Computed values

HLE16 gives CoPSe (space group P213, No. 198) (remark: doubtful) a mean high-frequency relative permittivity of 28.99 and a long-wavelength index of refraction (isotropic average) of 5.385.